Relaxed structures from a DFT study of C on Ge's site next to N on Ge's site in Ge (Fd-3m); at the measured lattice

They can include metastable forms, forms that only their symmetry keeps from distorting, and reference structures, such as a clean host or a free molecule. Many lattices were held, and may come from another functional. Learned potentials proposed many of the starting structures, and made any amorphous part.

A supercell with the defect (1 C, 62 Ge and 1 N atoms, net moment 1 μB), relaxed in r2SCAN:
64
Lattice="-11.3141 0.0001 0 -0.0001 11.3155 0 0 0 -11.3156" pbc="T T T"
Ge -10.735 0.366 -10.731
Ge -4.865 0.715 -10.717
Ge -2.116 3.44 -10.724
Ge -1.789 9.33 -10.744
Ge -7.822 3.474 -10.63
Ge -10.574 6.328 -10.578
Ge -4.876 6.403 -10.631
Ge -7.728 9.156 -10.571
Ge -0.731 1.989 -9.3
Ge -6.329 2.101 -9.252
Ge -3.411 10.635 -9.305
Ge -9.176 4.902 -9.173
Ge -3.5 4.911 -9.248
Ge -6.303 7.755 -9.17
Ge -0.657 7.779 -9.195
Ge -9.176 10.557 -9.187
Ge -7.789 0.712 -7.785
Ge -2.131 0.708 -7.766
Ge -10.637 3.47 -7.83
Ge -4.968 3.556 -7.826
Ge -7.771 6.358 -7.773
Ge -2.111 6.375 -7.79
Ge -4.877 9.215 -7.817
Ge -10.574 9.162 -7.743
Ge -3.567 2.147 -6.396
Ge -0.703 4.949 -6.364
Ge -6.368 4.951 -6.365
Ge -6.356 10.606 -6.37
Ge -0.696 10.599 -6.367
Ge -9.258 2.094 -6.335
Ge -9.176 7.758 -6.317
Ge -3.501 7.833 -6.326
Ge -4.972 0.754 -4.959
Ge -7.838 3.56 -4.974
Ge -2.168 3.553 -4.967
Ge -4.968 6.41 -4.971
Ge -10.723 0.701 -4.858
Ge -10.637 6.415 -4.884
Ge -7.822 9.215 -4.889
Ge -2.116 9.308 -4.856
Ge -6.412 2.151 -3.566
Ge -3.567 4.982 -3.561
Ge -9.258 4.92 -3.508
Ge -6.329 7.837 -3.515
Ge -1.007 2.001 -3.417
Ge -0.731 7.886 -3.404
Ge -9.296 10.615 -3.422
Ge -3.417 10.905 -3.422
C -2.47 1.041 -2.456
Ge -4.973 3.545 -2.168
Ge -7.783 0.709 -2.125
Ge -10.723 3.442 -2.116
Ge -7.789 6.37 -2.127
Ge -2.131 6.351 -2.122
Ge -4.865 9.302 -2.13
Ge -10.736 9.317 -1.782
Ge -3.417 2.007 -1.005
Ge -9.296 2.007 -0.715
Ge -6.356 4.956 -0.705
Ge -0.696 4.951 -0.699
Ge -9.177 7.773 -0.657
Ge -3.41 7.891 -0.734
Ge -6.363 10.602 -0.701
N -0.388 10.306 -0.405

A supercell with the defect (1 C, 62 Ge and 1 N atoms, net moment 1 μB), relaxed in HSE06:
64
Lattice="-11.3141 0.0001 0 -0.0001 11.3155 0 0 0 -11.3156" pbc="T T T"
Ge -10.737 0.355 -10.734
Ge -4.863 0.712 -10.718
Ge -2.116 3.439 -10.727
Ge -1.776 9.327 -10.743
Ge -7.826 3.467 -10.629
Ge -10.576 6.323 -10.578
Ge -4.875 6.402 -10.631
Ge -7.725 9.155 -10.571
Ge -0.727 1.987 -9.307
Ge -6.327 2.1 -9.254
Ge -3.5 4.91 -9.251
Ge -3.407 10.629 -9.309
Ge -9.176 4.901 -9.175
Ge -6.301 7.756 -9.171
Ge -0.654 7.776 -9.191
Ge -9.176 10.553 -9.187
Ge -7.787 0.71 -7.785
Ge -2.13 0.709 -7.772
Ge -10.638 3.467 -7.832
Ge -4.967 3.555 -7.827
Ge -7.773 6.359 -7.774
Ge -2.115 6.372 -7.787
Ge -4.875 9.216 -7.816
Ge -10.576 9.163 -7.739
Ge -3.565 2.148 -6.401
Ge -0.703 4.949 -6.364
Ge -6.368 4.953 -6.367
Ge -6.358 10.604 -6.366
Ge -0.699 10.604 -6.37
Ge -9.258 2.095 -6.337
Ge -9.176 7.761 -6.316
Ge -3.5 7.837 -6.325
Ge -4.972 0.757 -4.96
Ge -7.839 3.559 -4.974
Ge -2.17 3.551 -4.966
Ge -4.967 6.412 -4.969
Ge -10.724 0.703 -4.858
Ge -10.638 6.417 -4.882
Ge -7.826 9.214 -4.882
Ge -2.116 9.312 -4.854
Ge -6.415 2.152 -3.567
Ge -3.565 4.986 -3.562
Ge -9.258 4.923 -3.509
Ge -6.327 7.839 -3.514
Ge -1.007 2.004 -3.419
Ge -0.727 7.892 -3.403
Ge -9.301 10.615 -3.419
Ge -3.421 10.907 -3.425
C -2.474 1.047 -2.462
Ge -4.972 3.545 -2.172
Ge -7.784 0.71 -2.125
Ge -10.725 3.442 -2.118
Ge -7.787 6.37 -2.125
Ge -2.13 6.356 -2.124
Ge -4.863 9.303 -2.127
Ge -10.737 9.318 -1.771
Ge -3.421 2.011 -1.007
Ge -9.301 2.003 -0.715
Ge -6.358 4.952 -0.702
Ge -0.699 4.954 -0.703
Ge -9.176 7.772 -0.653
Ge -3.406 7.894 -0.729
Ge -6.364 10.604 -0.703
N -0.381 10.296 -0.396

A supercell with the defect (1 C, 62 Ge and 1 N atoms, net moment 1 μB), relaxed in PBEsol:
64
Lattice="-11.3141 0.0001 0 -0.0001 11.3155 0 0 0 -11.3156" pbc="T T T"
Ge -10.75 0.363 -10.735
Ge -4.857 0.725 -10.724
Ge -2.117 3.439 -10.736
Ge -1.784 9.336 -10.749
Ge -7.827 3.475 -10.631
Ge -10.571 6.335 -10.584
Ge -4.879 6.405 -10.632
Ge -7.73 9.164 -10.58
Ge -0.731 1.988 -9.305
Ge -6.324 2.103 -9.256
Ge -3.498 4.906 -9.252
Ge -3.407 10.632 -9.309
Ge -9.178 4.899 -9.172
Ge -6.305 7.758 -9.174
Ge -0.656 7.779 -9.195
Ge -9.175 10.567 -9.193
Ge -7.792 0.719 -7.786
Ge -2.134 0.71 -7.766
Ge -10.649 3.472 -7.836
Ge -4.963 3.553 -7.824
Ge -7.773 6.362 -7.776
Ge -2.117 6.38 -7.795
Ge -4.88 9.218 -7.82
Ge -10.571 9.168 -7.75
Ge -3.568 2.137 -6.379
Ge -6.364 4.948 -6.363
Ge -0.709 4.95 -6.364
Ge -6.357 10.609 -6.373
Ge -0.69 10.603 -6.371
Ge -9.266 2.095 -6.337
Ge -9.178 7.757 -6.314
Ge -3.499 7.837 -6.323
Ge -2.159 3.547 -4.961
Ge -7.848 3.564 -4.978
Ge -4.963 6.41 -4.969
Ge -10.73 0.706 -4.852
Ge -4.973 0.737 -4.945
Ge -10.648 6.423 -4.885
Ge -7.827 9.215 -4.889
Ge -2.117 9.321 -4.856
Ge -6.41 2.151 -3.566
Ge -3.568 4.965 -3.552
Ge -9.267 4.922 -3.509
Ge -6.324 7.84 -3.517
Ge -1.024 1.978 -3.395
Ge -0.731 7.892 -3.402
Ge -9.299 10.608 -3.419
Ge -3.387 10.919 -3.397
C -2.45 1.018 -2.434
Ge -4.974 3.532 -2.151
Ge -7.785 0.711 -2.126
Ge -10.73 3.435 -2.121
Ge -7.794 6.372 -2.134
Ge -2.134 6.352 -2.124
Ge -4.857 9.308 -2.139
Ge -10.751 9.322 -1.778
Ge -3.388 1.982 -1.021
Ge -9.299 2.003 -0.707
Ge -6.356 4.959 -0.708
Ge -0.691 4.955 -0.703
Ge -9.177 7.78 -0.668
Ge -3.406 7.895 -0.73
Ge -6.356 10.606 -0.705
N -0.384 10.304 -0.402

A supercell with the defect (1 C, 62 Ge and 1 N atoms, net moment 1 μB), relaxed in RPBE:
64
Lattice="-11.3141 0.0001 0 -0.0001 11.3155 0 0 0 -11.3156" pbc="T T T"
Ge -1.797 9.343 -10.756
Ge -10.751 0.373 -10.741
Ge -4.861 0.723 -10.72
Ge -2.117 3.438 -10.731
Ge -7.827 3.475 -10.632
Ge -10.573 6.337 -10.584
Ge -4.876 6.403 -10.633
Ge -7.729 9.161 -10.577
Ge -0.729 1.989 -9.302
Ge -6.325 2.103 -9.255
Ge -3.496 4.906 -9.252
Ge -3.414 10.63 -9.307
Ge -9.179 4.902 -9.173
Ge -6.302 7.756 -9.172
Ge -0.664 7.785 -9.201
Ge -9.178 10.57 -9.197
Ge -7.79 0.72 -7.787
Ge -2.136 0.709 -7.766
Ge -10.646 3.47 -7.836
Ge -4.963 3.554 -7.824
Ge -7.774 6.361 -7.776
Ge -2.117 6.378 -7.794
Ge -10.573 9.168 -7.752
Ge -4.877 9.218 -7.818
Ge -3.567 2.139 -6.379
Ge -6.365 4.949 -6.364
Ge -0.705 4.95 -6.363
Ge -6.357 10.605 -6.371
Ge -0.692 10.602 -6.371
Ge -9.264 2.094 -6.336
Ge -9.179 7.758 -6.317
Ge -3.496 7.837 -6.322
Ge -2.152 3.543 -4.957
Ge -7.843 3.561 -4.976
Ge -4.963 6.409 -4.969
Ge -10.725 0.706 -4.854
Ge -4.966 0.732 -4.943
Ge -10.646 6.422 -4.884
Ge -7.827 9.216 -4.889
Ge -2.117 9.315 -4.855
Ge -6.406 2.149 -3.564
Ge -3.567 4.965 -3.553
Ge -9.264 4.92 -3.508
Ge -6.325 7.84 -3.517
Ge -1.012 1.972 -3.389
Ge -0.729 7.889 -3.404
Ge -9.299 10.609 -3.422
Ge -3.385 10.906 -3.392
C -2.43 0.998 -2.414
Ge -7.784 0.711 -2.127
Ge -10.726 3.438 -2.121
Ge -4.967 3.529 -2.147
Ge -7.791 6.372 -2.134
Ge -2.135 6.352 -2.124
Ge -4.861 9.305 -2.137
Ge -10.752 9.329 -1.789
Ge -3.386 1.977 -1.008
Ge -9.298 2.007 -0.708
Ge -6.357 4.957 -0.705
Ge -0.693 4.955 -0.702
Ge -9.18 7.783 -0.671
Ge -3.413 7.893 -0.728
Ge -6.361 10.605 -0.704
N -0.426 10.346 -0.443
